Formula & Space group & Case & Method & Remark & Formation energy from the elements [eV atom⁻¹] \\
\hline
monoclinic Ca4IBr7 & Cm & - & GGA-PBE & doubtful: it includes the strain energy of another functional's geometry & -2.09 \\
monoclinic Al3GaIn2N6 & Cm & - & DFT-LDA & - & -1.05 \\
tetragonal Mo2Ba3O7 & I4/mmm & - & r2SCAN meta-GGA & doubtful: it includes the strain energy of another functional's geometry & -2.65 \\
Na2VF6 & P42/mnm & - & PBE+U & - & -3.13 \\
MnTiO2Br2 & - & sheet & GGA-PBE & - & -1.90 \\
trigonal Zn3Hg3SeTe5 & P3m1 & - & revPBE & - & -0.35 \\
Zr2Se3S & Cm & - & DFT-LDA & - & -1.53 \\
orthorhombic NbHf2Mg & Pmm2 & - & GGA-PBE & - & 0.18 \\